Simulation summary

formula & space group & case & method & remark & result \\
\hline
layered hexagonal (held flat) AlN with Ga on 8.33% of the cation sites and La on 8.33% of the cation sites & - & stress-free, one quasi-random Al40Ga4La4N48 cell & HSE06 on r²SCAN+rVV10 geometries & this method missed its lab check & computed E$_g$ (counting any defect levels) 3.48 eV \\
cyclo[CCCH$_2$CH$_2$CCHCH$_2$CH$_2$]* → cyclo[CCCH$_2$CH$_2$CCCH$_2$CH$_2$]* + H* on Ir(100) & - & - & optB88-vdW//rev-vdW-DF2 & the same calculation in rev-vdW-DF2 missed its lab check & energy barrier for the surface reaction from the adsorbed initial state 0.18 eV \\
monoclinic HfO2 & P21/c & Lu on Hf's site next to Ti on Hf's site, charge +2, spin 3/2, about C1 symmetry, nucleus: Lu with 7 O at 2.14 to 2.29 Å, part of the defect, 3.89 Å from the atom with the most spin & HSE06 & the isotropic part lacks core polarization & Fermi contact hyperfine coupling of ¹⁷⁵Lu -13.1 MHz; anisotropic ¹⁷⁵Lu hyperfine constant b (A∥ = a + 2b) -0.38 MHz \\
amorphous Si2N2O & - & reaction Si-N + H2S → Si-SH + H-N of one molecule with one Si-N bond, at one 1.75 Å bond picked as typical, with the attacked Si bonded to 1 O and 3 N, and the leaving N to 3 Si at angles of 87° and 134° to the bond, at the transition state & r²SCAN+rVV10 & a learned potential made the glass; the attacked bond doesn't fully break & imaginary vibrational frequency with the remaining glass atoms frozen 1359 1/cm; d(Si–N) between the attacked and leaving atoms 1.85 angstrom; Si–S distance (attacked atom to the molecule's S) 2.32 angstrom; S(molecule)–H(transferred) distance 1.72 angstrom; N(leaving)–H(transferred) distance 1.45 angstrom \\